Within r²SCAN+rVV10, C13H9FN4O4 (P-1) is found to have an electron occupation of the 2p subshell per nitrogen atom of 2.5, an occupied N 2p band center relative to the valence band maximum of -6.53 eV, an electron occupation of the 2p subshell per fluorine atom of 5.2 and an occupied F 2p band center relative to the valence band maximum of -6.24 eV. tetragonal YPt2Ag (P4/mmm) was studied in r2SCAN, where its electron occupation of the 4d subshell per yttrium atom equals 2.1, its EF-referenced center of mass of the occupied Y 4d partial DOS equals -3.87 eV, its electron occupation of the 5d subshell per platinum atom equals 9.1, its EF-referenced center of mass of the occupied Pt 5d partial DOS equals -3.48 eV, its electron occupation of the 4d subshell per silver atom equals 9.7 and its EF-referenced center of mass of the occupied Ag 4d partial DOS equals -5.51 eV. Within r2SCAN, tetragonal BaAu3Ga (I4mm) is found to have an electron occupation of the 5p subshell per barium atom of 6.0, an EF-referenced center of mass of the occupied Ba 5p partial DOS of -13.77 eV, an electron occupation of the 5d subshell per gold atom of 9.7, an EF-referenced center of mass of the occupied Au 5d partial DOS of -4.56 eV, an electron occupation of the 4s subshell per gallium atom of 1.5 and an EF-referenced center of mass of the occupied Ga 4s partial DOS of -6.69 eV. Within r2SCAN, tetragonal YFe2Ge2 (I4/mmm) is found to have an electron occupation of the 4p subshell per germanium atom of 3.2 and an EF-referenced center of mass of the occupied Ge 4p partial DOS of -3.42 eV. Within r²SCAN+rVV10, monoclinic C5H7N5O2S (P21/c) is found to have an electron occupation of the 2p subshell per carbon atom of 2.9, an occupied C 2p band center relative to the valence band maximum of -4.61 eV, an electron occupation of the 1s subshell per hydrogen atom of 0.7, an occupied H 1s band center relative to the valence band maximum of -5.17 eV, an electron occupation of the 2p subshell per oxygen atom of 4.7 and an occupied O 2p band center relative to the valence band maximum of -4.38 eV. triclinic C26H30O10 (P-1) was studied in r²SCAN+rVV10, where its electron occupation of the 2p subshell per carbon atom equals 2.7, its occupied C 2p band center relative to the valence band maximum equals -5.57 eV, its electron occupation of the 1s subshell per hydrogen atom equals 0.7, its occupied H 1s band center relative to the valence band maximum equals -5.65 eV, its electron occupation of the 2p subshell per oxygen atom equals 4.3 and its occupied O 2p band center relative to the valence band maximum equals -4.57 eV. Within r2SCAN, cubic Y2PdAg (Fm-3m) is found to have an electron occupation of the 4d subshell per yttrium atom of 2.1, an EF-referenced center of mass of the occupied Y 4d partial DOS of -2.08 eV, an electron occupation of the 4d subshell per palladium atom of 9.3, an EF-referenced center of mass of the occupied Pd 4d partial DOS of -3.24 eV, an electron occupation of the 4d subshell per silver atom of 9.7 and an EF-referenced center of mass of the occupied Ag 4d partial DOS of -5.44 eV. Within r2SCAN, trigonal NaTlHfF6 (P-31c) is found to have an electron occupation of the 2p subshell per fluorine atom of 5.6 and an occupied F 2p band center relative to the valence band maximum of -2.64 eV. Within r2SCAN, Ag3Mg2RuO6 (C2/m) is found to have an electron occupation of the 4d subshell per silver atom of 9.9, an occupied Ag 4d band center relative to the valence band maximum of -2.76 eV, an electron occupation of the 4d subshell per ruthenium atom of 5.6, an occupied Ru 4d band center relative to the valence band maximum of -4.48 eV, an electron occupation of the 2p subshell per oxygen atom of 5.1 and an occupied O 2p band center relative to the valence band maximum of -3.29 eV. Within r2SCAN, cubic Sc3HgO (Pm-3m) is found to have an electron occupation of the 3d subshell per scandium atom of 1.9, an EF-referenced center of mass of the occupied Sc 3d partial DOS of -2.14 eV, an electron occupation of the 5d subshell per mercury atom of 9.8, an EF-referenced center of mass of the occupied Hg 5d partial DOS of -7.81 eV, an electron occupation of the 2p subshell per oxygen atom of 4.9 and an EF-referenced center of mass of the occupied O 2p partial DOS of -7.13 eV. tetragonal MnRh4Al3 (I4/mmm) was studied in r2SCAN, where its electron occupation of the 3d subshell per manganese atom equals 5.5, its EF-referenced center of mass of the occupied Mn 3d partial DOS equals -2.85 eV, its electron occupation of the 4d subshell per rhodium atom equals 8.5, its EF-referenced center of mass of the occupied Rh 4d partial DOS equals -3.03 eV, its electron occupation of the 3p subshell per aluminum atom equals 2.1 and its EF-referenced center of mass of the occupied Al 3p partial DOS equals -4.22 eV. Within r2SCAN, monoclinic Ca4AlP (P2/c) is found to have an electron occupation of the 3p subshell per aluminum atom of 3.9, an EF-referenced center of mass of the occupied Al 3p partial DOS of -0.77 eV, an electron occupation of the 3p subshell per phosphorus atom of 5.0 and an EF-referenced center of mass of the occupied P 3p partial DOS of -2.51 eV. Within r2SCAN, La2Ir3CuGe4 (P-4m2) is found to have an electron occupation of the 5d subshell per lanthanum atom of 2.2, an EF-referenced center of mass of the occupied La 5d partial DOS of -2.78 eV, an electron occupation of the 4f subshell per lanthanum atom of 0.2, an EF-referenced center of mass of the occupied La 4f partial DOS of -1.92 eV, an electron occupation of the 5d subshell per iridium atom of 8.1 and an EF-referenced center of mass of the occupied Ir 5d partial DOS of -2.84 eV. hexagonal CsPb(CO3)F (P-6m2) was studied in r2SCAN, where its electron occupation of the 2p subshell per carbon atom equals 1.4, its occupied C 2p band center relative to the valence band maximum equals -5.84 eV, its electron occupation of the 2p subshell per oxygen atom equals 4.8, its occupied O 2p band center relative to the valence band maximum equals -3.17 eV, its electron occupation of the 2p subshell per fluorine atom equals 5.7 and its occupied F 2p band center relative to the valence band maximum equals -2.98 eV. tetragonal HfTiRh (P4/mmm) was studied in r2SCAN, where its electron occupation of the 5d subshell per hafnium atom equals 3.1, its EF-referenced center of mass of the occupied Hf 5d partial DOS equals -2.08 eV, its electron occupation of the 3d subshell per titanium atom equals 2.8, its EF-referenced center of mass of the occupied Ti 3d partial DOS equals -1.61 eV, its electron occupation of the 4d subshell per rhodium atom equals 8.3 and its EF-referenced center of mass of the occupied Rh 4d partial DOS equals -3.32 eV. Within r2SCAN, orthorhombic Y3Cu3Al8 (Immm) is found to have an electron occupation of the 4d subshell per yttrium atom of 2.3, an EF-referenced center of mass of the occupied Y 4d partial DOS of -2.16 eV, an electron occupation of the 3d subshell per copper atom of 9.7, an EF-referenced center of mass of the occupied Cu 3d partial DOS of -3.67 eV, an electron occupation of the 3p subshell per aluminum atom of 2.3 and an EF-referenced center of mass of the occupied Al 3p partial DOS of -3.18 eV. orthorhombic Ca3Pd4P4 (Immm) was studied in r2SCAN, where its electron occupation of the 4d subshell per palladium atom equals 9.3, its EF-referenced center of mass of the occupied Pd 4d partial DOS equals -3.66 eV, its electron occupation of the 3p subshell per phosphorus atom equals 4.1 and its EF-referenced center of mass of the occupied P 3p partial DOS equals -3.81 eV. Within r²SCAN+rVV10, monoclinic RbGa3Cl8 (C2/m) is found to have an electron occupation of the 4p subshell per rubidium atom of 6.0, an occupied Rb 4p band center relative to the valence band maximum of -9.10 eV, an electron occupation of the 4s subshell per gallium atom of 1.2, an occupied Ga 4s band center relative to the valence band maximum of -4.55 eV, an electron occupation of the 4p subshell per gallium atom of 1.2 and an electron occupation of the 3p subshell per chlorine atom of 5.4. orthorhombic InNbB2O6 (Pmn21) was studied in r2SCAN, where its electron occupation of the 2p subshell per boron atom equals 1.0, its occupied B 2p band center relative to the valence band maximum equals -5.59 eV, its electron occupation of the 2p subshell per oxygen atom equals 4.9 and its occupied O 2p band center relative to the valence band maximum equals -3.74 eV. Within r2SCAN, rhombohedral Zr2CBi (R3m) is found to have an electron occupation of the 4d subshell per zirconium atom of 3.0, an electron occupation of the 2p subshell per carbon atom of 3.3, an EF-referenced center of mass of the occupied C 2p partial DOS of -3.56 eV, an electron occupation of the 6s subshell per bismuth atom of 1.7, an EF-referenced center of mass of the occupied Bi 6s partial DOS of -11.66 eV and an electron occupation of the 6p subshell per bismuth atom of 3.5. Within r2SCAN, CoPtSn4 (P4/mmm) is found to have an electron occupation of the 3d subshell per cobalt atom of 8.1, an EF-referenced center of mass of the occupied Co 3d partial DOS of -1.53 eV, an electron occupation of the 5d subshell per platinum atom of 9.0, an EF-referenced center of mass of the occupied Pt 5d partial DOS of -4.12 eV, an electron occupation of the 5s subshell per tin atom of 1.4 and an EF-referenced center of mass of the occupied Sn 5s partial DOS of -7.79 eV. triclinic La5NiRe3O16 (P-1) was studied in r²SCAN+U, where its electron occupation of the 5d subshell per lanthanum atom equals 1.1, its occupied La 5d band center relative to the valence band maximum equals -5.04 eV, its electron occupation of the 4f subshell per lanthanum atom equals 0.2, its occupied La 4f band center relative to the valence band maximum equals -3.96 eV, its electron occupation of the 3d subshell per nickel atom equals 8.2 and its occupied Ni 3d band center relative to the valence band maximum equals -4.58 eV. Ba4InNbO8 (Cmmm) was studied in r2SCAN, where its electron occupation of the 4d subshell per niobium atom equals 2.6, its occupied Nb 4d band center relative to the valence band maximum equals -3.36 eV, its electron occupation of the 2p subshell per oxygen atom equals 5.2 and its occupied O 2p band center relative to the valence band maximum equals -1.55 eV. Within r²SCAN+rVV10, monoclinic Ba2Rh2Sb (C2/c) is found to have an electron occupation of the 5p subshell per antimony atom of 3.8 and an EF-referenced center of mass of the occupied Sb 5p partial DOS of -3.37 eV.